First-principles data

| formula | case | functional | remark | result |
|---|---|---|---|---|
| amorphous In-Zn-O with In:Zn = 1:2 | Zn atom (bonded to 4 O; 3.51 Å from the defect) at an O vacancy (charge 0; the missing O was bonded to 2 In and 2 Zn; nearest metals Zn at 2.1 Å, Zn at 2.2 Å, In at 2.3 Å, In at 2.6 Å and Zn at 3.3 Å) | LAK on r2SCAN geometries | such values missed their lab check; a learned potential made the glass | quadrupole coupling C_Q of ⁶⁷Zn -18.8 MHz |
| amorphous In-Zn oxide (In:Zn = 1:3) | Zn atom (bonded to 4 O; 2.97 Å from the defect) at an O vacancy holding one H (charge -1; as H on metal; the missing O was bonded to 2 In and 2 Zn; nearest metals Zn at 2.1 Å, In at 2.2 Å, In at 2.3 Å, Zn at 2.8 Å and Zn at 3.0 Å) | DFT-r2SCAN | such values missed their lab check; a learned potential made the glass; it may ionize in a larger cell; metals trap two of the electrons, and in HSE06 such forms are almost never as stable as charge +1 | quadrupole coupling C_Q of ⁶⁷Zn -19.6 MHz; field-gradient asymmetry η 0.66 |
| amorphous In-Zn-O with In:Zn = 1:5 | Zn atom (bonded to 4 O at 1.88 to 2.12 Å), pristine structure from quench run 6 | LAK on r2SCAN geometries | such values missed their lab check; a learned potential made the glass | quadrupole coupling C_Q of ⁶⁷Zn -27.4 MHz |
| amorphous 1:3:6 indium-gallium-zinc oxide | Zn atom (bonded to 4 O; 3.97 Å from the defect) at interstitial H (charge -1; as a hydroxyl; nearest metals Ga at 2.5 Å, Zn at 2.7 Å, Ga at 2.8 Å, Zn at 2.9 Å and In at 2.9 Å) | HSE06 on r2SCAN geometries | such values missed their lab check; a learned potential made the glass; metals trap two of the electrons, and in HSE06 such forms are almost never as stable as charge +1; includes a lasting rearrangement of the glass; the sign means little, as η is near 1 | quadrupole coupling C_Q of ⁶⁷Zn -10.3 MHz |